First-principles data

* PbSbSeSF (space group C2/m): r2SCAN+rVV10 mass per unit volume 6.37 g cm⁻³, ΔE vs. competing phases 26 meV atom⁻¹, cohesive energy (E_coh) 3.55 eV per atom
* GeSi₅ (space group P3̄m1): r2SCAN+rVV10 mass per unit volume 2.89 g cm⁻³, ΔE vs. competing phases 5 meV atom⁻¹, cohesive energy (E_coh) 4.69 eV per atom
* ordered AuCd₀.₇₅Zn₀.₂₅ (space group Cmmm): r2SCAN mass per unit volume 13.72 g cm⁻³, ΔE vs. competing phases -2 meV atom⁻¹, cohesive energy (E_coh) 2.52 eV per atom, Fermi-level density of states 0.24 per eV per atom
* RuBeP (space group Pnma): PBEsol mass per unit volume 6.99 g cm⁻³, Fermi-level density of states 0.56 per eV per atom
* CaMg₅Ta₂O₂N₆ (space group Imm2): r2SCAN mass per unit volume 6.24 g cm⁻³, ΔE vs. competing phases 123 meV atom⁻¹, cohesive energy (E_coh) 5.45 eV per atom
* Li8Mg3CdSi4Te16 (space group P-4): r2SCAN mass per unit volume 4.01 g cm⁻³, ΔE vs. competing phases 2 meV atom⁻¹, cohesive energy (E_coh) 3.03 eV per atom
* ordered GeSe₀.₅S₀.₅ (space group P2₁/m): r2SCAN+D4 mass per unit volume 4.70 g cm⁻³, ΔE vs. competing phases 23 meV atom⁻¹
* Be₂NiO₃ (space group P4̄m2): r2SCAN mass per unit volume 4.45 g cm⁻³, ΔE vs. competing phases 57 meV atom⁻¹, cohesive energy (E_coh) 5.78 eV per atom
* LuZrCdTl₅ (space group P4mm): r2SCAN mass per unit volume 11.10 g cm⁻³, ΔE vs. competing phases 75 meV atom⁻¹, cohesive energy (E_coh) 2.75 eV per atom, Fermi-level density of states 0.52 per eV per atom
* Cs4RbInPb8 (space group R-3m): r2SCAN+rVV10 mass per unit volume 6.71 g cm⁻³, ΔE vs. competing phases 13 meV atom⁻¹, cohesive energy (E_coh) 2.56 eV per atom
* KBa₃AgHgSb₂ (space group Pmm2): r2SCAN mass per unit volume 5.75 g cm⁻³, ΔE vs. competing phases 78 meV atom⁻¹, cohesive energy (E_coh) 2.75 eV per atom
* Pd4Be7Si (space group P-3m1): r2SCAN mass per unit volume 6.91 g cm⁻³, ΔE vs. competing phases 44 meV atom⁻¹, cohesive energy (E_coh) 4.37 eV per atom, Fermi-level density of states 0.27 per eV per atom